First-principles data

DFT (PBEsol) predicts that Pt5Pd3Se8 (space group #1) has a volume of 19.5 Å^3/atom.